First-principles data

Q: What does DFT-LDA give for rock-salt ScN (Fm-3m) (+4.5% uniaxial strain along [111])?
A: The DOS near EF (about ±0.2 eV) is 0.037 states/eV per atom, the E(ε) − E(0) is 28.31 meV per atom and the σ (uniaxial, tension positive) is 18.76 GPa.

Task: estimate the DFT (PBEsol) result for Cu3Si2 (C2/m, no. 12).
Answer: DOS near EF (about ±0.2 eV) 0.262 states/eV per atom, Voigt–Reuss–Hill shear modulus 48.55 GPa, polycrystalline Young's modulus (Hill) 130.6 GPa, direction-averaged ωp 7.757 eV, ρ0λ averaged over transport directions 8.690 10⁻¹⁶ Ω m² and Voigt-Reuss-Hill Poisson ratio ν_VRH 0.344

Q: What does HSEsol give for Al3BSb4 (Amm2, no. 38)?
A: The theoretical VBM–CBM gap is 0.37 eV.

Q: What does DFT (PBEsol) give for scheelite VLuO4 ((110)-plane biaxial strain: +1.2%)?
A: The static dielectric constant κ is 17.3.